Simulation summary

YFeRhSi2 (I-4m2); r²SCAN; average Bader volume of Y 14.6 Å³; average Bader volume of Fe 13.5 Å³; average Bader volume of Rh 19.8 Å³; average Bader volume of Si 15.4 Å³
Y3NS3 (P21/c); r²SCAN; average Bader volume of Y 14.7 Å³; average Bader volume of N 16.7 Å³; average Bader volume of S 31.7 Å³
NpCaNaBr<sub>6</sub> (P-31c); r2SCAN+U; average Bader volume of Na 10.6 Å³; average Bader volume of Ca 13.8 Å³; average Bader volume of Np 22.3 Å³; average Bader volume of Br 42.9 Å³
InAgCuPt (F-43m); r²SCAN; average Bader volume of Pt 20.9 Å³; average Bader volume of Cu 12.3 Å³; average Bader volume of Ag 16.4 Å³; average Bader volume of In 14.9 Å³
ThK<sub>2</sub>Ge<sub>2</sub>O<sub>6</sub> (C2/m); r²SCAN; average Bader volume of K 19.9 Å³; average Bader volume of Th 18.4 Å³; average Bader volume of Ge 11.7 Å³; average Bader volume of O 17.7 Å³
FeGe3 (P-1); r²SCAN; average Bader volume of Fe 11.7 Å³; average Bader volume of Ge 17.2 Å³
HfB12 (Fm-3m); r²SCAN; average Bader volume of Hf 11.8 Å³; average Bader volume of B 7.4 Å³
VMn<sub>3</sub>I<sub>8</sub> (R-3m); r2SCAN+U+rVV10; average Bader volume of Mn 13.5 Å³; average Bader volume of V 13.4 Å³; average Bader volume of I 43.8 Å³
Mn<sub>4</sub>Se<sub>3</sub>S<sub>2</sub> (C2/m); r²SCAN; average Bader volume of Mn 11.3 Å³; average Bader volume of Se 27.0 Å³; average Bader volume of S 25.9 Å³
Ga<sub>2</sub>Co<sub>2</sub>V<sub>3</sub> (R-3m); r²SCAN; average Bader volume of V 11.0 Å³; average Bader volume of Co 13.6 Å³; average Bader volume of Ga 14.0 Å³
Sr2Au4GaAl3 (P-4m2); r²SCAN; average Bader volume of Sr 18.7 Å³; average Bader volume of Au 31.9 Å³; average Bader volume of Ga 17.3 Å³; average Bader volume of Al 10.1 Å³
Sn<sub>2</sub>ScCsCl<sub>8</sub> (P-3); r2SCAN+rVV10; average Bader volume of Cs 38.8 Å³; average Bader volume of Sc 9.4 Å³; average Bader volume of Sn 23.6 Å³; average Bader volume of Cl 32.0 Å³